Q: What does PBEsol give for Cu₂Co₃ (P-3m1) (uniaxial ε_[0001] = +3.6%, ε_⊥ = 0)?
A: The DOS near E_F (about ±0.2 eV) is 0.714 states/eV per atom, the spin polarization near E_F is -52.95 %, the largest single-site spin moment (m_max) is 1.593 μB and the applied uniaxial stress (σ > 0 for tension) is 11.34 GPa.

Q: What does TPSS give for bismuth monotelluride (BiTe) (Fm-3m)?
A: The DOS near E_F (about ±0.2 eV) is 0.830 states/eV per atom.

Q: What does PBEsol give for BaCdSnH2 (P3m1)?
A: The DOS near E_F (about ±0.2 eV) is 0.036 states/eV per atom.

Q: What does PBEsol give for Hf₂Sr₂SiCl₅ (Immm) (+1% biaxial strain parallel to (010), zero out-of-plane strain) (remark: doubtful)?
A: The DOS near E_F (about ±0.2 eV) is 0.259 states/eV per atom.

Q: What does PBE give for GaPtMn (P6₃/mmc) (ε_[1-100] = +1%, uniaxial)?
A: The DOS near E_F (about ±0.2 eV) is 0.575 states/eV per atom, the spin polarization near E_F is -30.49 % and the largest single-site spin moment (m_max) is 3.296 μB.

Task: estimate the PBE result for HfZrVN3 (P3m1) (remark: doubtful).
Answer: DOS near E_F (about ±0.2 eV) 0.522 states/eV per atom

Task: estimate the BLYP result for rock-salt SnP (Fm-3m).
Answer: DOS near E_F (about ±0.2 eV) 0.328 states/eV per atom

Q: What does PBEsol give for MnCoFe₂ (Cmcm)?
A: The DOS near E_F (about ±0.2 eV) is 1.019 states/eV per atom.